DFT results

Q: What does r2SCAN give for the 1:2 ordered perovskite barium zinc tantalate(0001) surface (outermost layer half a plane of Zn, subsurface Ba)?
A: The surface energy γ is 1.0 J/m2.

Q: What does r2SCAN give for the Sc2FeSi2(010) surface (C2/m, monoclinic) (outermost layer Sc2FeSi2, subsurface Sc2FeSi2)?
A: The surface energy γ is 2.0 J/m2.

Task: estimate the r2SCAN result for the LaIr2B2(010) surface (Fddd, orthorhombic) (outermost layer B, subsurface LaIr2).
Answer: surface energy γ 1.6 J/m2

Task: estimate the r2SCAN result for the B2 ScPt(111) surface (outermost layer half a plane of Sc, subsurface Pt).
Answer: surface energy γ 1.5 J/m2

Task: estimate the r2SCAN+U result for the Y2FeCrO6(10-1) surface (P21/c, monoclinic) (outermost layer 2 O, subsurface O).
Answer: surface energy γ 1.6 J/m2

Task: estimate the r2SCAN result for the (01-12) surface of corundum-type Ti2O3 (R-3c) (ending in O over Ti).
Answer: surface energy γ 1.3 J/m2

Q: What does r2SCAN give for the Rh2VSn(001) surface (I4/mmm, tetragonal) (outermost layer half a plane of Rh, subsurface VSn)?
A: The surface energy γ is 2.1 J/m2.

Task: estimate the r2SCAN result for the FeB-type titanium monosilicide(001) surface (outermost layer Ti, subsurface Si).
Answer: surface energy γ 2.0 J/m2

Task: estimate the r2SCAN result for the (11-1) face of Ba5Nb2O9(O2) (C2/c, monoclinic) (outermost layer O, subsurface Ba3O4).
Answer: surface energy γ 0.8 J/m2

Task: estimate the r2SCAN result for the PdAu4(001) surface (C2/m, monoclinic) (outermost layer Au, subsurface Au and Pd).
Answer: surface energy γ 1.3 J/m2

Q: What does r2SCAN give for the trimanganese silicide(010) surface (Pmmn, orthorhombic) (outermost layer half a plane of MnSi, subsurface 2 Mn)?
A: The surface energy γ is 1.8 J/m2.

Q: What does r2SCAN+rVV10 give for the (010) surface of MgCd2Se3 (Imm2) (ending in CdSe over MgSe)?
A: The surface energy γ is 0.5 J/m2.

Q: What does r2SCAN give for the SrPdGa3(001) surface (Cmcm, orthorhombic) (outermost layer half a plane of Ga, subsurface SrPdGa)?
A: The surface energy γ is 1.1 J/m2.

Q: What does r2SCAN+rVV10 give for the ordered BaTe0.2Se0.8(105) surface (Immm, orthorhombic) (outermost layer Ba5TeSe4, subsurface Ba5TeSe4)?
A: The surface energy γ is 0.4 J/m2.

Q: What does r2SCAN give for the TeSeO4(010) surface (Cc, monoclinic) (outermost layer O, subsurface TeO2)?
A: The surface energy γ is 0.4 J/m2.

Q: What does r2SCAN give for the (100) surface of ScPd (Pm-3m) (ending in half a plane of Pd over Sc)?
A: The surface energy γ is 1.7 J/m2.

Task: estimate the r2SCAN result for the Ti3WIr2(110) surface (Cmmm, orthorhombic) (outermost layer half a plane of Ti, subsurface Ir, Ti and W).
Answer: surface energy γ 3.0 J/m2

Task: estimate the r2SCAN+U result for the (010) surface of BaMo2(P2O7)2 (C2/c) (ending in 2 O (out of 6 O) over half a plane of Ba, 2 P, 4 O (out of 6 O) and 2 O).
Answer: surface energy γ 0.8 J/m2

Q: What does r2SCAN give for the CuCr2Se4(111) surface (Fd-3m, cubic) (outermost layer half a plane of Cr, subsurface Cu)?
A: The surface energy γ is 0.8 J/m2.

Q: What does r2SCAN give for the ScZr2(110) surface (Cmcm, orthorhombic) (outermost layer ScZr, subsurface 2 Zr)?
A: The surface energy γ is 1.5 J/m2.

Q: What does r2SCAN give for the Rb2ZrMo3O12(100) surface (C2/c, monoclinic) (outermost layer O, subsurface O and Rb)?
A: The surface energy γ is 0.1 J/m2.

Q: What does r2SCAN+U give for the Cd2Mn3O8(100) surface (C2/m, monoclinic) (outermost layer Cd, subsurface 4 O)?
A: The surface energy γ is 1.0 J/m2.

Task: estimate the r2SCAN result for the (100) surface of Sc3P2 (Pnma) (ending in Sc over ScP).
Answer: surface energy γ 1.4 J/m2

Task: estimate the r2SCAN result for the Sr3BiAlO6(010) surface (P21/c, monoclinic) (outermost layer O, subsurface SrBi).
Answer: surface energy γ 0.3 J/m2

Q: What does r2SCAN+U give for the Fe7(PO4)6(01-1) surface (P-1, triclinic) (outermost layer O (out of FeO), subsurface half a plane of O, Fe (out of FeO) and PO2)?
A: The surface energy γ is 0.8 J/m2.

Q: What does r2SCAN give for the YCo4B4(101) surface (P42/nmc, tetragonal) (outermost layer half a plane of Y2B2, subsurface Co, Co2B3, Co, Co, Co2B3, Co, Y2B2 and Co)?
A: The surface energy γ is 2.7 J/m2.

Q: What does r2SCAN give for the EuBi2O4Br(102) surface (P4/mmm, tetragonal) (outermost layer O, subsurface O and Bi)?
A: The surface energy γ is 0.6 J/m2.

Q: What does r2SCAN+rVV10 give for the (100) surface of In2SiS3 (P-1) (ending in In over S)?
A: The surface energy γ is 0.2 J/m2.

Q: What does r2SCAN give for the (10-10) surface of FeNb3S6 (P6322) (ending in FeNb2S4 over Nb2S4)?
A: The surface energy γ is 1.5 J/m2.

Task: estimate the r2SCAN result for the CaCo2As2(101) surface (I4/mmm, tetragonal) (outermost layer As, subsurface Co).
Answer: surface energy γ 1.1 J/m2

Task: estimate the r2SCAN result for the (011) surface of Y5Co5Ga (Cmcm) (ending in Co over Y, Y, YCo2, Y and YCo2).
Answer: surface energy γ 1.2 J/m2

Task: estimate the r2SCAN result for the (100) surface of Ca2Au2Pb (P4/mbm) (ending in half a plane of Pb over Au).
Answer: surface energy γ 0.8 J/m2